DFT results

LDA run on Ca4Zn2Al (R-3m) finished: density of states within about 0.4 eV of the Fermi level = 0.695 states/eV per atom